Calculated properties

optB88-vdW//rev-vdW-DF2 predicts that CH3 adsorbed on Mo(321) precovered with 1.2 PhEt per nm² (1.67 nm² cell, PhEt: ethylbenzene) (remark: the same calculation in rev-vdW-DF2 missed its lab check on clean surfaces) has an adsorption energy, with more negative values meaning stronger binding of -2.75 eV.
HSE06 ΔSCF on r²SCAN+rVV10 geometries predicts that a C atom (in C5H5MgO3; bonded to H, O and 2 C; one of 2 alike) of the adsorbed product of the step O-Mg(C5H5)* + O3 → O-Mg(C5H5O3)* (earlier: MgCp2 binds at O-H and loses Cp as CpH) on OH-terminated α-cristobalite SiO2(101) bearing 4.9 single Si–OH groups per square nanometer (adsorbed at an areal density of 0.61/nm²) (remark: its lab check passed, but had no case like this; the product may have lower forms) has an EB(C 1s) (adsorbate-free surface E_vac = 0, calibrated to one experimental line) of 291.49 eV.
r²SCAN gives B on Si's site next to P on Si's site in 3C-SiC (space group F-43m) (3C polytype, charge 0, Cs symmetry, atom: the defect's P, with 4 C as neighbours) a largest eigenvalue of the on-site force-constant matrix (all other atoms held fixed) of 30.1 eV/Å², an on-site IFC (intermediate axis, other atoms fixed) of 30.0 eV/Å² and a minimum principal value of the onsite force-constant tensor Φii (all other atoms clamped) of 28.3 eV/Å².
HSE06 gives a defect pair of a H interstitial defect and a C-on-O substitution (H(i)–C(O)) in α-aluminum(III) oxide (space group R-3c, no. 167) (net magnetization 1 μB (q = -2), 0 μB (q = -3)) (remark: one charge is never the lowest (negative U); the pair isn't bound at some charges; the carrier changes its orbital on the way; from an extrapolated curve; such barriers missed their lab check, and real ones can be far lower) a classical barrier to hole trapping by the defect in charge state -3, from configuration-coordinate curves of 0.98 eV.
HSE06 ΔSCF predicts that a Si atom (bonded to 4 O at 1.58 to 1.68 Å; 2.8 Å from the defect's centre; 1.5 Å into the amorphous SiO2 from the SiO2/HfO2 interface nearest the channel's upper face) at an O vacancy (charge +2; 0.6 Å into the amorphous SiO2 from the SiO2/HfO2 interface nearest the channel's upper face) in a stack of HfO2/SiO2 on Si(110) (remark: atoms' shifts narrowly missed their lab check; one small model of the interface; includes a wider rearrangement of the stack; the frozen core made Si's shifts 12% too large in test molecules; includes this model's interface dipole) has a Si 2p CLS vs. the average BE inside defect-free Si of 4.67 eV.
r²SCAN gives an O atom (bonded to 1 In and 3 Zn; 3.04 Å from the defect) at interstitial H (charge -1; as H on metal; nearest metals Zn at 1.6 Å, In at 1.9 Å, Zn at 2.4 Å, Zn at 3.1 Å and Zn at 3.4 Å) in amorphous indium zinc oxide with an atomic In:Zn ratio of 1:3 (remark: such values missed their lab check; a learned potential made the glass; usually not the lowest form at this charge) a ¹⁷O NMR quadrupolar coupling parameter C_Q of -3.65 MHz and an EFG asymmetry parameter η of 0.38.
r²SCAN gives a C interstitial defect (C(i)) in zinc-blende indium monophosphide (neutral defect with 2 unpaired electrons) a shortest C–P interatomic distance of 1.69 Å, a shortest C–In interatomic distance of 2.20 Å and an interatomic distance r_C–In (2nd nearest In) of 2.21 Å.
r²SCAN predicts that a Zn atom (bonded to 4 O; 3.44 Å from the defect) at an O vacancy (charge +2; the missing O was bonded to 4 Zn; nearest metals Zn at 2.3 Å, Zn at 2.4 Å, Zn at 2.6 Å, Zn at 3.3 Å and Zn at 3.4 Å) in amorphous gallium zinc oxide with an atomic Ga:Zn ratio of 1:5 (remark: such values missed their lab check; a learned potential made the glass; the sign means little, as η is near 1) has a nuclear quadrupole coupling constant C_Q of ⁶⁷Zn of -29.4 MHz and an EFG asymmetry parameter η of 0.98.
ωB97M-V/SMD//B3LYP-D4 with no outer waters predicts that aqueous-phase [Ni(C10H13N2O8)]− (distorted octahedral, triplet, ligand bound by 2 amine N and 4 carboxyl O, protonated at carboxyl O; ligand, in any protonation state: ethylenediaminetetraacetate) has a lowest Wiberg bond index (WBI) among the Ni–carboxyl O bonds of 0.12, a max WBI(Ni–O_carboxyl) of 0.19, a lowest Wiberg bond order from nickel to the ligand's amine N of 0.17 and a largest Ni–N(amine) Wiberg bond index of the ligand of 0.20.
r²SCAN predicts that a defect pair of a vacant Ga site and a Sn-on-Ga substitution (VGa–SnGa) in zinc-blende gallium monoarsenide (minimum-energy configuration at every charge state) has a (0/-1) level relative to the valence band maximum of 0.15 eV, a rate of change with pressure of ET − EV for the (0/-1) level of -9 meV/GPa and a shift per unit pressure of the (0/-1) trap depth measured from the conduction band edge, EC − ET of 119 meV/GPa.
HSE06 ΔSCF gives an O atom (bonded to 2 Si at 1.75 Å and 1 Hf at 2.19 Å; 4.4 Å from the defect's centre; 0.3 Å into the amorphous SiO2 from the interface) at an O vacancy (charge +2; 1.9 Å into the amorphous SiO2 from the interface) in a stack of monoclinic HfO2(001)/amorphous SiO2 stack (remark: atoms' shifts narrowly missed their lab check; one small model of the interface; includes a wider rearrangement of the stack; includes this model's interface dipole) an O 1s BE shift vs. the mean BE inside defect-free m-HfO2 of 3.18 eV.
ωB97X-D3(BJ) gives the transition state of the gas-phase protolysis Al(CH3CH(CH3)O)(CH3)(OH) + H2O → Al(CH3CH(CH3)O)(OH)2 + CH4 (singlet reaction channel) a H-C distance (forming bond) of 1.49 Å and a Mayer's bond order for the nascent hydrogen-carbon bond of 0.37.
r²SCAN+rVV10 predicts that a slab model of the tetragonal HfO2 (101) surface (P42/nmc, free-standing, 6 cation layers) (Dy one cation layer below the outermost, 2 Dy-for-Hf substitution and 1 missing O per 45 Å² cell, nothing adsorbed, axes of the 3.6 × 3.6 × 5.2 Å cell) (remark: not checked against measurements; the doped film is only metastable) has a mean change on doping in the bond vectors of cation layer 1, counted from the face near the dopants of 0.52 Å, a mean change on doping in the bond vectors of cation layer 2, counted from the face near the dopants of 0.32 Å, a mean change on doping in the bond vectors of cation layer 3, counted from the face near the dopants of 0.11 Å, a mean change on doping in the bond vectors of cation layer 4, counted from the face near the dopants of 0.06 Å, a mean change on doping in the bond vectors of cation layer 5, counted from the face near the dopants of 0.03 Å and a mean change on doping in the bond vectors of cation layer 6, counted from the face near the dopants of 0.02 Å.
LAK on r²SCAN geometries predicts that an In atom (with a share of the trapped electrons; neighbours O at 2.10, 2.17, 2.27 and 2.37 Å; nearest metal In at 2.97 Å; 1.59 Å from the defect) at an O vacancy with one H 4.1 Å away (charge -1; as H on metal; the missing O was bonded to 1 In and 2 Ga; the metals nearest to the vacant site are In at 1.6 Å, In at 1.6 Å, In at 2.9 Å, In at 3.2 Å and Ga at 3.5 Å) in amorphous In-Ga oxide (In:Ga = 2:1) (remark: such values missed their lab check, which had only other elements; a learned potential made the glass; metals trap two of the electrons, and in HSE06 such forms are almost never as stable as charge +1) has a ¹¹⁵In NQCC (C_Q) of 180 MHz and an EFG asymmetry parameter η of 0.36.
r²SCAN+rVV10 gives a polar Pca2_1 Hf0.5Zr0.5O2(001) slab between the (110) faces of two molybdenum electrodes shorted together (8 cation planes thick, ordered alloy, bcc Mo strained to fit the film, abrupt single-domain model, polarization counted from cubic fluorite, with Mg in place of all the outermost cations and 1 O removed for each outermost cation at its top interface, polarized toward the top interface, planes counted from the interface that the polarization points away from) (remark: not checked against measurements; the film became distorted at an interface) a mean cation Bader charge q_Bader in cation plane 1 of 2.46 e, a mean cation Bader charge q_Bader in cation plane 2 of 2.67 e, a mean cation Bader charge q_Bader in cation plane 3 of 2.67 e, a mean cation Bader charge q_Bader in cation plane 4 of 2.67 e, a mean cation Bader charge q_Bader in cation plane 5 of 2.67 e and a mean cation Bader charge q_Bader in cation plane 6 of 2.67 e.
HSE06 predicts that a Be-on-Sn substitution (BeSn) in inverse spinel dizinc stannate (space group P4_122, no. 91) (remark: the host's gap may be too narrow) has a (+2/+1) level relative to the valence band maximum of 0.90 eV and a (+2/+1) level's depth below the conduction band minimum of 2.41 eV.
RPBE//rev-vdW-DF2 gives the reaction WH2Cp2(g) + 4 CH3CH2OH(g) → W(s) + 4 CH3CHO(g) + 5 C2H4(g) (remark: this method missed its lab check, putting depositions too far uphill) a reaction energy (electronic) of 1.72 eV, a Gibbs reaction energy at 200 °C, all gases at 1 bar each of -2.13 eV, a Gibbs reaction energy at 300 °C, all gases at 1 bar each of -2.85 eV and a Gibbs reaction energy at 400 °C, all gases at 1 bar each of -3.55 eV.
DD-PBE0 on HSE06 geometries predicts that a Mn-on-Hf substitution (MnHf) in ordered Hf0.5Zr0.5O2 (space group Pc, no. 7) (polar orthorhombic phase, Hf and Zr in alternate (001) planes, charge -2, spin 5/2, about C1 symmetry, nucleus: O with 2 Zr at 2.11 to 2.19 Å, 1 Mn at 2.17 Å and 1 Hf at 2.18 Å, 2.17 Å from the atom with the most spin) has a ¹⁷O A_iso of -6.24 MHz, an anisotropic ¹⁷O hyperfine coupling constant b (A∥ = a + 2b) of -1.00 MHz, an e²qQ/h for ¹⁷O of -1.07 MHz and a local spin population from Voronoi analysis of 0.041 electrons.
r²SCAN molecular dynamics gives the recoil ejection of Br from the surface of aminated monoclinic HfO2(001), with 3.8 bridging NH2 and 3.8 bridging OH per nm², then modified (NH2 replaced by Br: 0.9 per nm²) (kick along the outward normal to the Br atom, which has 1 Br-Hf bond to the surface and lies 0.19 Å below the highest atom, 1.06 nm² cell at 0 K) (remark: not checked against measurements; it probably comes clear as an ion, and the cost of making it neutral is counted; from the kinematics of one elastic head-on hit from behind, so not a sputtering threshold) a lowest helium-ion bombardment energy capable of producing the threshold recoil of 32.0 eV, a lowest neon-ion bombardment energy capable of producing the threshold recoil of 9.04 eV, a lowest argon-ion bombardment energy capable of producing the threshold recoil of 6.55 eV, a lowest krypton-ion bombardment energy capable of producing the threshold recoil of 5.82 eV, a lowest xenon-ion bombardment energy capable of producing the threshold recoil of 6.19 eV and a knock-on threshold (incident electron energy) of 180 keV.
LC-ωPBE-D3(BJ)/SMD//B3LYP-D4 predicts that the neutral aqueous hydrolysis of Si(SiH3)3-H (a molecular model of silicon) at the Si–H bond (microsolvated by 6 additional waters, in pure water, direct adduct-free channel) (remark: this method missed its lab check) has an activation free energy at 25 °C (largest rise from the reactants or any earlier minimum) of 138.5 kJ/mol and a log10 of the Eyring rate constant per bond (s⁻¹) in pure water at 25 °C of -11.5.
r²SCAN gives an O atom (bonded to 1 In and 2 Ga; 2.43 Å from the defect) at an O vacancy (charge +2; the missing O was bonded to 1 In, 1 Ga and 1 Zn; nearest metals In at 2.1 Å, Ga at 2.1 Å, Zn at 2.4 Å, In at 3.2 Å and Ga at 3.3 Å) in amorphous indium gallium zinc oxide with an atomic ratio of In:Ga:Zn = 3:1:1 (remark: not checked against measurements; a learned potential made the glass; without the cell's charged background, about 0.2 eV higher per unit of positive charge; with the core hole its sign may differ) an initial-state O 1s binding energy relative to the average for oxygen in the defect-free film of 0.56 eV and a defect-induced initial-state shift in the O 1s binding energy of the same atom of 0.20 eV.
r²SCAN gives an O atom (bonded to 1 In, 2 Ga and 1 Zn at 1.85 to 2.22 Å) in amorphous indium gallium zinc oxide with an atomic ratio of In:Ga:Zn = 2:3:1 (undefected host, quenched structure no. 7) (remark: such values missed their lab check; a learned potential made the glass) a ¹⁷O NMR quadrupolar coupling parameter C_Q of 2.45 MHz and an EFG asymmetry parameter η of 0.79.
PBEsol predicts that the band of the antisymmetric C-H stretch of CH3 bonded to C (4 modes per cell) at the reacting site after the step Ru(dmbd)(CO)3 → Ru(dmbd)(CO)2* + CO (dmbd = 2,3-dimethylbutadiene) on β-Si3N4(0001) with 6.0 NH2 and 6.0 NH per nm² (1.5 nm² cell) (remark: such values missed their lab check in r2SCAN+rVV10; the product may have lower forms) has an ω_harm (intensity-weighted mean) of 3022 1/cm.
rev-vdW-DF2 gives an ordered monolayer of the carboxylic acid C9H18O2 (R-COOH → RCOO* + ½ H2, R = octyl) on bare Ti(0001) surface (surface density 5.39 molecules per nm², 2 in each cell) (remark: this kind of calculation missed its lab check; r2SCAN+rVV10's magnetism here may be an artefact; such changes were mostly too negative; a carboxylate has bent over, and binds through its carbon too; without spin, though the layer may be magnetic) a coating-induced work function change of -1.41 eV.
B3LYP-D4/C-PCM gives the aqueous cleavage of the Si-B bond of SiF3-BH3⁻ (a cluster model of boron-doped silicon) by F⁻ (associative attack at 1 molar etchant, with 3 more water molecules included explicitly) (remark: this method missed its lab check; continuum solvation is poor at so high a charge) a Gibbs energy change at 25 °C on going from the structure at the foot of the ωB97M-V barrier to the one at its top of 146.5 kJ/mol.
r²SCAN+rVV10 predicts that antipolar orthorhombic (Pbca) ZrO2 with Nd on 6.25% of the cation sites and compensating vacancies on 1.56% of the O sites (clamped to the polar phase's (001) plane at +2% biaxial strain, in its own lowest orientation, one quasi-random Zr30Nd2O63 cell) has a Bader charge of Nd (average) of 2.20 e, a Bader charge of Zr (average) of 2.68 e and a Bader charge of O (average) of -1.35 e.
r²SCAN predicts that an added chlorine atom in amorphous Ir45Ta55 (in one cell, at the most stable site, with nearby atoms Ta 2.47, Ta 2.53, Ta 2.55, Ir 2.65, Ta 2.70 Å away, without zero-point energy) (remark: not checked against measurements; a most stable site has a host atom moved to another place, and a lower one may have been missed; a learned potential made the glass) has a solution energy per atom at the most stable site relative to Cl2 gas of 0.93 eV.
rev-vdW-DF2 predicts that CH2 on Rh(111) with 6.0 preadsorbed Cl atoms per nm² (supercell area of 1.01 nm²) (remark: this method missed its lab check on clean surfaces) has an E_f (vs. CH4(g), H2(g)) of 1.07 eV and a change in adsorbate binding energy from the clean surface (positive = weakened, negative = strengthened) of 0.40 eV.
r²SCAN predicts that F at a vacancy trap on the C sublattice of hafnium(IV) carbide (HfC) (space group Fm-3m, no. 225) (fluorine with 6 Hf in its first coordination shell) has a closest F-Hf contact of 2.46 Å and a F offset from the closest perfect-lattice C position (a vacancy) of 0.00 Å.
r²SCAN-D4/SMD//B3LYP-D4 gives H3PO4-assisted hydrolysis of the Si–O bond in the SiGe cluster model Si(GeH3)3-OH in aqueous solution (3 added explicit waters, c(etchant) = 1 mol/L, direct no-adduct path instead of the lowest path located) (remark: this method missed its lab check) an activation free energy at 25 °C (largest rise from the reactants or any earlier minimum) of 85.0 kJ/mol.
transition-state theory with Eckart tunneling on PW6B95-D3(BJ)//ωB97X-D3(BJ) gives the gas-phase reaction MoCp2 + B(OH)(OSiH3)2 → MoH(OB(OSiH3)2)Cp2 (second reactant: a molecular model of boron's hydroxyl; surface modeled: silica) (remark: not checked against measurements; needs a change of spin, so may be far slower; another path, which needs no crossing of spins, may set the rate) a log10 of the high-pressure rate constant k∞ (cm³ molecule⁻¹ s⁻¹) on the singlet potential energy surface at T = 100 °C of -20.6, a log10 of the high-pressure rate constant k∞ (cm³ molecule⁻¹ s⁻¹) on the singlet potential energy surface at T = 200 °C of -19.7, a log10 of the high-pressure rate constant k∞ (cm³ molecule⁻¹ s⁻¹) on the singlet potential energy surface at T = 300 °C of -19.1 and a log10 of the high-pressure rate constant k∞ (cm³ molecule⁻¹ s⁻¹) on the singlet potential energy surface at T = 400 °C of -18.7.
transition-state theory with Eckart tunneling on ωB97M-V//ωB97X-D3(BJ) predicts that the gas-phase reaction HfI4 + SiCl(OSiH3)3 → HfClI3 + SiI(OSiH3)3 (second reactant: a molecular model of a chloride; surface modeled: silica) (remark: not checked against measurements; another of the model's groups binds in the highest saddle, which may lie too low) has a log₁₀ of the second-order rate constant (cm³ molecule⁻¹ s⁻¹) in the infinite-pressure limit at 100 °C of -25.6, a log₁₀ of the second-order rate constant (cm³ molecule⁻¹ s⁻¹) in the infinite-pressure limit at 200 °C of -23.7, a log₁₀ of the second-order rate constant (cm³ molecule⁻¹ s⁻¹) in the infinite-pressure limit at 300 °C of -22.5 and a log₁₀ of the second-order rate constant (cm³ molecule⁻¹ s⁻¹) in the infinite-pressure limit at 400 °C of -21.5.